Calculated properties

Calculations on RbTl3Ta2S2Br10 (Pmm2) with vdW-DF3-opt2 (remark: doubtful: it includes the strain energy of another functional's geometry) yield an energy of formation of -1.24 eV/atom.

Calculations on ordered PtS₀.₅Se₁.₅ (Pm, no. 6) with r²SCAN+rVV10 yield an energy of formation of -0.45 eV/atom.

With r²SCAN+D3(BJ), we obtain for As₄Au₄SSe₃ (P1, no. 1) an energy of formation of -0.11 eV/atom.

With PBEsol, we obtain for As₂GaIn₄P₃ (Imm2, no. 44) an energy of formation of -0.22 eV/atom.

With r²SCAN, we obtain for SrPtAs (I41md) an energy of formation of -1.17 eV/atom.

Calculations on Sc2CoSi2 (C2/m) with HSE06 (remark: doubtful: it includes the strain energy of another functional's geometry) yield an energy of formation of -0.78 eV/atom.

With HSE06, we obtain for intermetallic Sr₃NiAg (C2/m, no. 12) (remark: doubtful: it includes the strain energy of another functional's geometry) an energy of formation of -0.08 eV/atom.

Calculations on Ti5Pd3 (P4/mmm) with N12 (remark: doubtful: it includes the strain energy of another functional's geometry) yield an energy of formation of -0.40 eV/atom.

With PBEsol, we obtain for the rubidium lithium rhodium hydride Rb₂LiRhH₆ (P3̄m1, no. 164) an energy of formation of -0.43 eV/atom.

With r²SCAN, we obtain for Sc6AlN7 (I4/mmm) an energy of formation of -2.03 eV/atom.

With SOGGA, we obtain for intermetallic Mg₂AgPd₃Al₄ (P1, no. 1) an energy of formation of -0.48 eV/atom.

With r²SCAN+D3(BJ), we obtain for Ag2ZnF5 (Cmcm) an energy of formation of -1.65 eV/atom.

With PBEsol, we obtain for K4AgAu3Zr2S8 (C2) an energy of formation of -0.98 eV/atom.

Calculations on the zirconium indium nitride Zr₂InN (R3̄m, no. 166) with vdW-DF3-opt2 (remark: doubtful: it includes the strain energy of another functional's geometry) yield an energy of formation of -1.19 eV/atom.

With PBEsol, we obtain for La2Os4GaCu3C2 (I4mm) an energy of formation of -0.09 eV/atom.

Calculations on intermetallic Fe₂Pd₃Au (P4/mmm, no. 123) with r²SCAN yield an energy of formation of -0.14 eV/atom.

With PBEsol, we obtain for Sc6Ge2N (Fm-3m) an energy of formation of -0.90 eV/atom.

With optPBE-vdW, we obtain for Sn2PtSe6 (C2/m) (remark: doubtful: it includes the strain energy of another functional's geometry) an energy of formation of -0.35 eV/atom.

With PBEsol, we obtain for ordered MgS₀.₅Se₀.₅ (Pmn2₁, no. 31) an energy of formation of -1.31 eV/atom.

With HSE06, we obtain for the barium magnesium oxide BaMgO₂ (P3₁21, no. 152) an energy of formation of -2.63 eV/atom.

As measured, Cs2CeCl6 (phase not stated) has a formation enthalpy of -1974.1 kJ/mol (298 K). Calculations on Cs₂CeCl₆ (cesium hexachlorocerate(IV)) (P3̄m1, no. 164) with SCAN (remark: doubtful: it includes the strain energy of another functional's geometry) yield an energy of formation of -2.37 eV/atom.

With r²SCAN, we obtain for AsMo₃P₂ (R32, no. 155) an energy of formation of -0.54 eV/atom.

Calculations on the titanium tantalum niobium carbide Ti₃TaNb₃C₇ (R3m, no. 160) with optB88-vdW (remark: doubtful: it includes the strain energy of another functional's geometry) yield an energy of formation of -0.86 eV/atom.

With r²SCAN+SOC, we obtain for the yttrium gold aluminum silicide Y₃AuAl₃Si₂ (P6̄2m, no. 189) an energy of formation of -0.78 eV/atom.